* rhombohedral Hg₃Zn₂S₅ (R3m, rhombohedral): r²SCAN CBM effective mass 0.07 m_0
* Hf2FePtSb2 (I-42d), +2.4% biaxial strain in the (001) plane, other dimensions held: AK13 (remark: doubtful: the result may have an error that comes from the set-up or the analysis) CBM effective mass 1.14 m_0
* monoclinic C₆H₁₀S₂ (P2₁/c, monoclinic), -0.75% equibiaxial strain in (001): HISS CBM effective mass 0.78 m_0
* orthorhombic BaAu₂HfSe₄ (I222, orthorhombic): r²SCAN CBM effective mass 0.57 m_0